Within rev-vdW-DF2, Si4Ge3C [P3m1] (remark: doubtful: it includes the strain energy of another functional's geometry) is found to have a formation energy of 0.3 eV per atom. The (100) surface of Si2CN4 [Aea2] (5.5 Å film) was studied in PBEsol, where its mean distance to the nearest neighbour equals 1.468 Å, its distance between the film's outermost nuclei equals 4.217 Å and its shortest distance between two atoms equals 1.199 Å. Within PET-OMat-S (machine-learned potential), Be2SiGeAs4 [I-4] is found to have a volume of 20 Å³ per atom. A film, in (110) orientation, of calcium telluride (approximately 9 Å thick, with Zn on the outermost Ca sites) was studied in PBE, where its ionization energy equals 5.6 eV. The (001) facet of wolframite-type nickel tungstate (thickness t = 4.9 Å) was studied in MACE-MPA-0 (machine-learned potential), where its surface energy equals 1.2 J/m². h-TiAl2 was studied in LDA, where its density of states within about 0.2 eV of the Fermi level equals 0.436 states/eV per atom. The (11-20) surface of InGaPAs [P3m1] (6.2 Å film) was studied in PBEsol (remark: doubtful: it includes the strain energy of another functional's geometry), where its surface energy equals 0.6 J/m². ordered ZnSe0.25S0.75 [Cm] was studied in HSE06@PBE, where its calculated band gap equals 3.0 eV.